[r2SCAN ΔSCF on r2SCAN+rVV10 geometries] amorphous SiO2 with a surface OH density of 4.1 nm⁻², Si atom (in C3H9Si; bonded to 3 C, and to O of the surface) of the adsorbed product of the step O-H* + SiMe3Cl → O-SiMe3* + HCl, surface coverage 0.69 nm⁻² (remark: not checked against measurements; one small patch, and a learned potential made the glass; the surface is metastable, as it has a lower form; the product may have lower forms): ΔEB(Si 2p3/2) relative to Si bound to one Cl and 3 C in gaseous (CH3)3SiCl = -0.31 eV, initial-state part of the Si 2p3/2 shift (relative to Si bonded to 3 C and Cl in gaseous SiMe3Cl) = 0.17 eV, final-state (screening) part of the Si 2p3/2 shift (relative to Si bonded to 3 C and Cl in gaseous SiMe3Cl) = -0.48 eV
[PBEsol ΔSCF on r2SCAN+rVV10 geometries] hydroxylated alpha-phase Al2O3 (0001) with 15.3 × 10¹⁴ bridging OH groups per cm², Si atom (in C4H12NSi; bonded to N and 2 C, and to O of the surface) of the adsorbed product of the step O-H* + SiMe2(NMe2)2 → O-SiMe2(NMe2)* + HNMe2, surface coverage 0.73 nm⁻² (remark: not checked against measurements; the product may have lower forms): XPS chemical shift of Si 2p3/2 relative to silicon bonded to 2 N and 2 C in gaseous BDMADMS = -0.58 eV
[r2SCAN ΔSCF on r2SCAN+rVV10 geometries] bare monoclinic-phase HfO2 (-111) substrate, Si atom (bonded to 3 C and Cl) of intact adsorbed SiMe3Cl, surface coverage 0.76 nm⁻² (remark: not checked against measurements; at best metastable, as a reacted form is lower): ΔEB(Si 2p3/2) relative to Si bound to one Cl and 3 C in gaseous (CH3)3SiCl = -0.06 eV, initial-state part of the Si 2p3/2 shift (relative to Si bonded to 3 C and Cl in gaseous SiMe3Cl) = 1.02 eV, final-state (screening) part of the Si 2p3/2 shift (relative to Si bonded to 3 C and Cl in gaseous SiMe3Cl) = -1.08 eV
[RPBE ΔSCF on r2SCAN+rVV10 geometries] Ru(0001), with a quarter layer of O in hcp hollows (2×2), Si atom (bonded to H and 3 C) of intact adsorbed SiHMe3, coverage 0.99 per nm² (remark: not checked against measurements; at best metastable, as a reacted form is lower): core-level Si 2p3/2 binding-energy shift (relative to Si bonded to H and 3 C in gaseous SiHMe3, after adding the adsorbate-free surface's work function) = -0.56 eV